Simulation summary

When t-phase Hf$_{0.5}$Zr$_{0.5}$O$_{2}$ (space group P42/nmc) with 6.25 cation% Ti (clamped to the polar phase's (001) plane at 0% biaxial strain, in its own lowest orientation, one quasi-random Hf15Zr15Ti2O64 cell) is calculated with r²SCAN+rVV10, the effective coordination number (ECN) of Ti is 4.6, the average bond distance of Ti to its bonded neighbors is 1.906 Å, the effective coordination number (ECN) of Hf is 6.2, the average bond distance of Hf to its bonded neighbors is 2.117 Å, the effective coordination number (ECN) of Zr is 6.5 and the average bond distance of Zr to its bonded neighbors is 2.144 Å.
When rutile TiO2 with 2 Al for Ti and 1 O vacancy in 8 formula units (lowest arrangement found, (101) film clamped to the lattice of IrO2, space group P1) is calculated with r²SCAN+rVV10 (remark: not checked against measurements), the ECN of Ti is 5.4, the maximum deviation of titanium from its ideal crystallographic position is 0.44 Å and the maximum deviation of oxygen from its ideal crystallographic position is 0.29 Å.
When polar orthorhombic (Pca21) Hf$_{0.5}$Zr$_{0.5}$O$_{2}$ with Ti on 6.25% of the cation sites (stress-free, one quasi-random Hf15Zr15Ti2O64 cell) is calculated with r²SCAN+rVV10, the effective coordination number (ECN) of Ti is 5.9, the average bond distance of Ti to its bonded neighbors is 2.015 Å, the effective coordination number (ECN) of Hf is 6.8, the average bond distance of Hf to its bonded neighbors is 2.130 Å, the effective coordination number (ECN) of Zr is 6.7 and the average bond distance of Zr to its bonded neighbors is 2.143 Å.
When Al-doped rutile TiO$_{2}$ with 1 Al replacing Ti and 1 interstitial H per 8 formula units (lowest arrangement found, (101) film clamped to the lattice of MoO2, space group P1) is calculated with r²SCAN+rVV10 (remark: not checked against measurements; for one orientation of the dopants), the ECN of Ti is 5.2, the maximum deviation of titanium from its ideal crystallographic position is 0.30 Å, the maximum deviation of oxygen from its ideal crystallographic position is 0.14 Å, the average length of the bonds to hydrogen is 0.974 Å, the minimum bond length around H is 0.974 Å and the ECN of H is 1.
We ran r²SCAN+rVV10 on t-phase HfO$_{2}$ (space group P42/nmc) with 6.25 cation% Ti (clamped to the polar phase's (001) plane at -3% biaxial strain, in its own lowest orientation, one quasi-random Hf30Ti2O64 cell) (remark: the tetragonal cell is distorted, and is tetragonal only on average) and found that its effective coordination number (ECN) of Ti is 4.8, its average bond distance of Ti to its bonded neighbors is 1.896 Å, its effective coordination number (ECN) of Hf is 6.4, its average bond distance of Hf to its bonded neighbors is 2.102 Å, its effective coordination number (ECN) of O is 3.1 and its average bond distance of O to its bonded neighbors is 2.088 Å.
When perovskite SrTiO$_{3}$ with 2 substitutional N_O and 1 V_O in 4 formula units (lowest arrangement found, stress-free, space group P1) is calculated with r²SCAN+rVV10 (remark: not checked against measurements), the ECN of Ti is 5.1, the maximum deviation of titanium from its ideal crystallographic position is 0.25 Å, the maximum deviation of oxygen from its ideal crystallographic position is 0.48 Å and the maximum deviation of nitrogen from its ideal crystallographic position is 0.25 Å.
When Ruddlesden-Popper Ba2TiO4 ((001) film at +2% biaxial strain, space group Cmcm) is calculated with r²SCAN+rVV10 (remark: not checked against measurements), the ECN of Ti is 5.2, the maximum deviation of titanium from its ideal crystallographic position is 0.10 Å and the maximum deviation of oxygen from its ideal crystallographic position is 0.11 Å.
When Ruddlesden-Popper Ca4Ti3O10 (stress-free, space group P21/c) is calculated with r²SCAN+rVV10 (remark: not checked against measurements; the Ruddlesden-Popper cell can't hold tilts that may lower it), the ECN of Ti is 6, the maximum deviation of titanium from its ideal crystallographic position is 0.10 Å and the maximum deviation of oxygen from its ideal crystallographic position is 0.43 Å.